formula, symmetry, case, functional, remark, mean distance from the doped site to its 4 nearest neighbours [Å]
LiEuPSe4, "Ama2, #40", "As substitutional on P (As_P), As doping level: 16.7%", PBEsol, "doubtful: the run may have ended in a false, metastable or unconverged electronic or spin state", 2.406